Q: What does LAK on r2SCAN geometries give for c-Ge (Fd-3m) containing 1.4×10²¹ Sn atoms per cm³ on lattice sites (3.12 at.%) (periodically repeated neutral dopants, lattice constants fixed at the undoped r2SCAN values, no SOC, L-point conduction band edge) (remark: not checked against measurements)?
A: The shift on doping of the lowest level into which the conduction band edge splits is -0.011 eV, the spectral weight of the lowest level into which the conduction band edge splits is 74 %, the shift on doping of the second-lowest level into which the conduction band edge splits is 0.186 eV and the spectral weight of the second-lowest level into which the conduction band edge splits is 23 %.